Calculated properties

ordered Rh2Al0.5Ga0.5Si2 (C2/m) by HSE06 → formation energy -0.81 eV per atom